DFT results

HgGeBr5Cl, 2D sheet by DFT-LDA (remark: doubtful: it includes the strain energy of another functional's geometry) → mixing energy relative to isostructural HgGeCl6 and HgGeBr6 sheets -1.079 meV per atom